Q: What does r2SCAN give for a Si DB (Si_3 back-bonded) near SiO2/Si0.75Ge0.25(001), with Si0.75Ge0.25 strained to Si (0.8 Å into the Si0.75Ge0.25 from interface 2, total charge 0, reaction: Si• + HF → Si-F + H) (remark: one path at one site in one model; the released atom ends up bonded, not free; the products have a lower arrangement; not checked against measurements)?
A: The energy of the final state with respect to the neutral dangling bond plus free HF is -0.51 eV.